DFT results

compound & symmetry & method & result \\
\hline
SrLuAuTe$_3$ & Cmcm, #63 & r2SCAN+rVV10 & formation energy from the elements -1.31 eV per atom \\
MgCo$_4$P & R3m, #160 & r2SCAN meta-GGA & formation energy from the elements -0.11 eV per atom \\
Lu4Rh7Ge6 & Im-3m & r2SCAN meta-GGA & formation energy from the elements -1.00 eV per atom \\
Ca2P3I & C2/c & r2SCANh & formation energy from the elements -1.06 eV per atom \\
LaReN$_3$ & Pm$\bar{3}$m, #221 & r2SCAN meta-GGA & volume per atom 12.3 Å³/atom \\
MgMo$_2$O$_7$ & C2, #5 & HSE06 hybrid DFT & net magnetic moment μ 0.00 μB per atom \\
Ba$_3$BiBO$_3$ & P6$_3$/mmc, #194 & GGA-PBE & volume per atom 25.7 Å³/atom \\
RbCuI$_4$ & P4$_2$/m, #84 & r2SCAN meta-GGA & volume per atom 41.2 Å³/atom \\
BaMnO$_2$ & Cmcm, #63 & r2SCAN meta-GGA & largest atomic magnetic moment 2.52 μ_B; magnetisation μ$_{0M}$ 0.00 T; Fermi-level spin polarization magnitude 0.0 %; E(lowest non-FM order) − E(FM) -66 meV per magnetic atom \\
YCoC$_2$ & Amm2, #38 & GGA-PBE & net magnetic moment μ 0.00 μB per atom \\
NaTlSe$_3$ & Cmc2$_1$, #36 & r2SCAN+rVV10 & crystal density 5.81 g cm⁻³; decomposition energy (negative if stable) 23 meV per atom; E$_{coh}$ 2.85 eV per atom \\
GdCr$_2$Si$_2$C & P4/mmm, #123 & r2SCAN meta-GGA & G-modulus 104 GPa; Young modulus 254 GPa \\
KTcCuH$_9$ & Amm2, #38 & GGA-PBE & crystal density 2.54 g cm⁻³; decomposition energy (negative if stable) 28 meV per atom; E$_{coh}$ 2.73 eV per atom \\
Li7TmPt2 & R-3m & r2SCAN meta-GGA & volume per atom 17.2 Å³/atom \\
CrSbTe & P21/c & r2SCAN+rVV10 & volume per atom 24.3 Å³/atom \\
MgNi$_2$H$_3$ & Cmce, #64 & r2SCAN meta-GGA & crystal density 5.29 g cm⁻³; decomposition energy (negative if stable) -23 meV per atom; E$_{coh}$ 3.20 eV per atom; Fermi-level density of states 0.19 per eV per atom \\